Task: estimate the HISS result for monoclinic ZnC2N2S2 in C2/m.
Answer: calculated minimum direct band gap 5.190 eV

Task: estimate the HSE06 result for hexagonal CaCsCO3F in P-6m2.
Answer: calculated minimum direct band gap 6.119 eV

Q: What does HISS give for cubic Al2MnV in F-43m (-1% uniaxial strain along [110])?
A: The calculated minimum direct band gap is 0.491 eV, the elastic strain energy is -3.625 meV/atom and the axial stress under uniaxial loading (tensile positive) is 3.378 GPa.

Q: What does HISS give for TlPbFCl2 in P21/m?
A: The calculated minimum direct band gap is 4.469 eV.

Task: estimate the HSE06 result for Al3N2P in Imm2 (+0.8% biaxial strain in the (001) plane).
Answer: calculated minimum direct band gap 0.556 eV

Task: estimate the LDA result for monoclinic InK4I3Br2 in C2/m (+2% uniaxial strain along [010]).
Answer: calculated minimum direct band gap 2.681 eV

Q: What does GW (G0W0@r2SCAN) give for Cu3VS3Se in R3m?
A: The calculated minimum direct band gap is 2.378 eV.

Q: What does PBEsol give for Zn4SSeTe2 in Cm (-1.5% uniaxial strain along [010])?
A: The calculated minimum direct band gap is 0.312 eV.

Q: What does BEEF-vdW give for tetragonal ScInB2N4 in I-42m?
A: The calculated minimum direct band gap is 2.286 eV.

Q: What does HSE06 give for Cu2CdSiS4 in Pmn21?
A: The calculated minimum direct band gap is 2.345 eV.
When it is measured, the band gap is 2.45 eV (orthorhombic).

Task: estimate the HSE06 result for wurtzite CdS (+1% uniaxial strain along [0001]).
Answer: calculated minimum direct band gap 2.190 eV
Measurements on unstrained CdS (wurtzite, P63mc) find a band gap of 2.42 eV (at Γ).

Task: estimate the vdW-DF-cx result for orthorhombic MoZn3N4 in Pmn21 (-1% biaxial strain in the (001) plane).
Answer: calculated minimum direct band gap 2.373 eV

Q: What does HSE06 give for orthorhombic NbTaCs2O6 in Amm2?
A: The calculated minimum direct band gap is 5.069 eV.

Task: estimate the r2SCAN result for h-BN-type MgO (at 4 GPa).
Answer: calculated minimum direct band gap 4.254 eV
Experimentally, MgO (magnesia, Fm-3m) at ambient pressure has a band gap of 7.8 eV.

Q: What does TM give for rhombohedral Ga2S3 in R-3c (remark: doubtful: the cell isn't fully relaxed)?
A: The calculated minimum direct band gap is 1.162 eV.
Measurements on Ga2S3 (Cc) find a band gap of 3.2 eV.

Task: estimate the CAM-B3LYP result for orthorhombic Sr4SeTe3 in Cmmm (on the lattice of Ba4SeTe3).
Answer: calculated minimum direct band gap 5.322 eV

Q: What does PBEsol give for rhombohedral ZnCd2Mg2Te5 in R3m?
A: The calculated minimum direct band gap is 1.042 eV.

Q: What does HISS give for monoclinic Sr2SbSnP in P21/m?
A: The calculated minimum direct band gap is 1.402 eV.

Task: estimate the AM05 result for trigonal AlBN2 in P3m1 (at 4 GPa).
Answer: calculated minimum direct band gap 5.162 eV

Q: What does HISS give for InGaY2N4 in R3m?
A: The calculated minimum direct band gap is 2.293 eV.

Q: What does HISS give for trigonal Ga6P2As3Sb in P3m1 (on the lattice of Al6P2As3Sb)?
A: The calculated minimum direct band gap is 0.572 eV.

Q: What does HSE12 give for cubic IrSrCsH6 in F-43m?
A: The calculated minimum direct band gap is 4.654 eV.

Task: estimate the HSE06+D3(BJ) result for HfZr2S2Se4 in P3m1 (-1.5% biaxial strain in the (0001) plane).
Answer: calculated minimum direct band gap 1.550 eV, elastic strain energy 5.296 meV/atom and average in-plane normal stress (+ tensile, − compressive) -2.540 GPa

Task: estimate the PBEsol result for tetragonal ReK2RbO4 in I-4 (+0.8% biaxial strain in the (001) plane).
Answer: calculated minimum direct band gap 2.090 eV